Compound & Symmetry & System & Method & Remark & Surface energy [J m-2] & experiment \\
\hline
Ag₂GeS₃ (100) & Cmc2₁ & 5.8 Å thick layer & SevenNet-l3i5 (machine-learned potential) & - & 0.10 & - \\
CoPd & P-6m2 & (11-20) surface, 8.0 Å film & PBEsol & - & 2.10 & - \\
α-cristobalite SiO2 & P43212 & (001) surface, 12.0 Å film & r2SCAN & doubtful: it includes the strain energy of another functional's geometry & 2.26 & SiO2 (phase not stated): mean surface energy 0.287 J/m² \\
AlInO3 & R3c & (11-20) surface, 10.3 Å film & PBEsol & - & 1.40 & - \\
AuCu₃ (11-20) & R-3m & 6.7 Å thick layer & PET-OMat-S (machine-learned potential) & - & 1.23 & - \\
bismuth orthovanadate (BiVO₄) & P4/nbm & (100) surface plane, 11.2 Å thick layer & r2SCAN+rVV10 & - & 0.43 & - \\
InBNAs (11-20) & R3m & 3.5 Å thick layer & PBE & doubtful: it includes the strain energy of another functional's geometry & 0.57 & - \\
ScInGaN3 & P21/m & (100) surface, 5.6 Å film & PBE & - & 2.13 & - \\
zirconium titanate (ZrTiO₄) & I-4m2 & (100) surface plane, 5.8 Å thick layer & SevenNet-0 (machine-learned potential) & - & 0.60 & - \\
Ir₃Rh (100) & I4/mmm & 7.6 Å thick layer & PBEsol & - & 3.26 & - \\
RhCo₂ (010) & Immm & 7.2 Å thick layer & MACE-MPA-0 (machine-learned potential) & - & 2.33 & - \\
HgZnSe₂ (11-20) & P3m1 & 4.1 Å thick layer & RPBE & doubtful: it includes the strain energy of another functional's geometry & 0.08 & - \\
L12-ordered Fe₃Pt (111) & - & 6.4 Å thick layer & revPBE & doubtful: it includes the strain energy of another functional's geometry & 1.86 & - \\
Sc₃In₂AlN₆ (100) & C2/m & 13.5 Å thick layer & PBE & - & 0.74 & - \\
HZO (HfZrO₄) & Pmmn & (100) surface plane, 3.6 Å thick layer & rev-vdW-DF2 & doubtful: it includes the strain energy of another functional's geometry & 1.25 & - \\
NiAs-type titanium(II) sulfide (10-10) & - & 5.6 Å thick layer & MACE-MPA-0 (machine-learned potential) & - & 0.86 & - \\